{"compound": "CaMo2O6", "space_group": "C2/m", "method": "BLYP", "remark": "doubtful: it includes the strain energy of another functional's geometry", "energy of formation [eV/atom]": -2.42}
{"compound": "barium niobium oxide Ba2Nb5O9", "space_group": "P4/mmm", "system": "substitutional Ca impurity at the Ba site, substituted fraction x = 1/4", "method": "r2SCAN meta-GGA", "lattice constant a [Å]": 4.170, "lattice constant c [Å]": 12.16, "mean distance from the doped site to its 12 nearest neighbours [Å]": 2.891, "change in volume per atom [%]": -1.135}
{"compound": "Hf2CSb", "space_group": "P63/mmc", "system": "(11-20) surface, 5.1 Å film", "method": "r2SCAN meta-GGA", "theoretical band gap [eV]": 0.00}
{"compound": "copper phosphide Cu7P", "space_group": "Fm-3m", "system": "neutral P-on-Cu antisite (next to 10 Cu and 2 P), 32-atom supercell", "method": "r2SCAN meta-GGA", "density of states within about 0.4 eV of the Fermi level [states/eV per atom]": 0.298}
{"compound": "Ir4Co5", "space_group": "I4/mmm", "method": "DFT (PBEsol)", "net moment [μB/atom]": 0.64}
{"compound": "CaPtAuAl2 intermetallic", "space_group": "P4/nmm", "system": "neutral N interstitial defect, 30-atom supercell", "method": "MGGAC", "density of states within about 0.4 eV of the Fermi level [states/eV per atom]": 0.422}
{"compound": "HgZn4S3Te2", "space_group": "Cm", "system": "(010) surface, t_film = 4.1 Å", "method": "optPBE-vdW", "ionization energy [eV]": 5.81}
{"compound": "Mg4SbAsN", "space_group": "Cmcm", "method": "r2SCAN meta-GGA", "theoretical band gap [eV]": 0.00}
{"compound": "PtCu intermetallic", "space_group": "I41/amd", "system": "(001) surface, t_film = 15.2 Å", "method": "HSE06 hybrid DFT", "theoretical band gap [eV]": 0.00}
{"compound": "Hf2AlC MAX phase", "system": "(10-10) surface, t_film = 11.2 Å", "method": "r2SCAN meta-GGA", "work function [eV]": 3.87}
{"compound": "Cu2CdGeSe4", "space_group": "Pmn21", "system": "(110) surface, 10.4 Å film", "method": "HSE06 hybrid DFT", "surface energy [J/m2]": 0.19}
{"compound": "scandium gallium nitride Sc3GaN4", "space_group": "C2/m", "system": "(010) surface, t_film = 4.7 Å", "method": "HSE12+SOC", "theoretical band gap [eV]": 1.78}
{"compound": "Be3CdZn3S7", "space_group": "R3m", "method": "B1WC", "theoretical widest gap near the Fermi level [eV]": 2.930, "theoretical gap between filled and empty levels [eV]": 2.930}
{"compound": "cadmium zinc oxide CdZn2O3", "space_group": "I-4m2", "system": "substitutional Al impurity at the Zn site, substituted fraction x = 1/10", "method": "r2SCAN meta-GGA", "lattice constant a [Å]": 3.297, "lattice constant c [Å]": 14.41, "mean distance from the doped site to its 4 nearest neighbours [Å]": 1.790, "change in volume per atom [%]": -0.585}
{"compound": "CuSbSnS4", "space_group": "Imma", "method": "r2SCAN meta-GGA", "lattice constant a [Å]": 7.512, "lattice constant b [Å]": 7.675, "lattice constant c [Å]": 10.60}
{"compound": "Ca3Mg2Ag intermetallic", "space_group": "P4/mmm", "system": "neutral Ca monovacancy (13-fold site), 24-atom simulation cell, with respect to the elemental phases", "method": "LAK", "remark": "doubtful: it includes the strain energy of another functional's geometry", "defect formation energy [eV]": 1.17}